Simulation summary

Within r²SCAN, from the Fermi surface, KBa2Nb3O9 (space group P-3m1) is found to have an average plasma frequency ωp of 3.75 eV.

Within r2SCAN, A15 Mo₃Os(3 2 1) surface is found to have a work function φ of 4.30 eV.

Within r2SCAN, NaInS₂ (space group R-3m, #166) is found to have a heat of formation of -1.11 eV per atom.

Within r2SCAN, Ca₂RuGa₃ (space group P6₃/mmc, #194) is found to have a bulk modulus B0 of 74 GPa.

Within Boltzmann equation in r²SCAN+rVV10, with Mg's mass set to 87.6, Mg4Se3S (space group R3m) (temperature: 300, mass of: Mg, mass: 87.6) is found to have a directionally averaged κL at 300 K from the r2SCAN phonon BTE with one element's mass altered of 11.32 W/m-K, a largest principal value of the r2SCAN BTE lattice thermal conductivity tensor at 300 K with the mass of one element artificially altered of 12.00 W/m-K, a lattice thermal conductivity along the least conductive direction at 300 K (BTE, r2SCAN, one element's atomic mass modified) of 9.96 W/m-K, a ratio of maximum to minimum directional lattice thermal conductivity at 300 K from the Boltzmann transport equation with r2SCAN and an altered atomic mass for one element of 1.20, a mean phonon thermal conductivity of the isotopically pure crystal at 300 K from the Boltzmann transport equation in r2SCAN, with the mass of one element altered of 11.98 W/m-K and a mean relative phonon linewidth at 300 K (BTE, r2SCAN, one element's mass changed) of 1.10 %.

Within DD-RSH-CAM with spin-orbit coupling, Li₄GaSbO₆ (space group C2, #5) is found to have a calculated DD-RSH-CAM minimum direct gap minus fundamental gap of 0.14 eV.

RbPbAsO₄ (space group P2₁/m, #11) was studied in G0W0 with spin-orbit coupling, where its calculated bandgap equals 5.16 eV.

Within r2SCAN, LiSn₄Se₅ (space group I4/m, #87) is found to have a density ρ of 5.72 g/cm^3, an energy relative to competing phases of 40 meV per atom, an energy of cohesion of 3.28 eV per atom and an electronic DOS g(EF) of 0.32 per eV per atom.